* (001)-oriented tetragonal CuGa2AsSe2 surface in I-4m2, a half-occupied layer of Cu termination above Se, from the bulk band edges: HSE06 EA 4.29 eV